First-principles data

β-Si$_3$N$_4$ (space group P6$_3$/m, no. 176), O$_{i}$-B$_{Si}$ pair, charge -1, atom: N with 1 O at 1.52 Å, 1 B at 1.65 Å and 2 Si at 1.79 to 1.87 Å, 1.5 Å from the defect
functional: HSE06 ΔSCF on r2SCAN geometries
remark: such values missed their lab check
N 1s core-level shift relative to the same site in the perfect crystal: 1.49 eV
N 1s core-level shift with respect to the site-averaged pristine bulk value: 1.59 eV

hydroxylated α-cristobalite SiO$_2$(101) (single silanols, 4.9 OH/nm²), N atom (in a molecule with no bond to the surface; bonded to N and C; accepting an H bond from O) of intact adsorbed benzotriazole, coverage 0.61 per nm²
functional: r2SCAN ΔSCF on r2SCAN+rVV10 geometries
remark: not checked against measurements
core-level N 1s binding-energy shift (relative to N bonded to N and C in gaseous benzotriazole): 0.30 eV
initial-state part of the N 1s shift (relative to N bonded to N and C in gaseous benzotriazole): 1.10 eV
final-state (screening) part of the N 1s shift (relative to N bonded to N and C in gaseous benzotriazole): -0.80 eV

wurtzite GaN, H$_{i}$-P$_{N}$ pair, charge -1, atom: N with 4 Ga at 1.91 to 1.99 Å, 2.4 Å from the defect
functional: HSE06 ΔSCF on r2SCAN geometries
remark: such values missed their lab check
N 1s core-electron binding energy shift (ΔCEBE) relative to the pristine lattice: -0.95 eV

pristine p(2×2)-reconstructed Si(100) with buckled dimers, N atom (in C2H6N; bonded to 2 C, and to Si of the surface) of the adsorbed product of the step SiMe3(NMe2) → SiMe3* + NMe2*, coverage 0.85 per nm²
functional: PBEsol ΔSCF on r2SCAN+rVV10 geometries
remark: not checked against measurements; the product may have lower forms
N 1s BE shift referenced to N attached to 2 C and one Si in TMSDMA vapor: -0.69 eV

Si$_2$N$_2$O (space group Cmc2$_1$, no. 36), Vac$_{Si}$-O$_{N}$ pair, charge -3, atom: N with 2 Si at 1.61 to 1.62 Å, 1.9 Å from the defect
functional: r2SCAN ΔSCF
remark: such values missed their lab check
N 1s core-electron binding energy shift (ΔCEBE) relative to the pristine lattice: -4.40 eV
initial-state N 1s binding-energy shift with respect to the pristine crystal: -4.22 eV
final-state relaxation contribution to the N 1s BE shift from the perfect-lattice value: -0.18 eV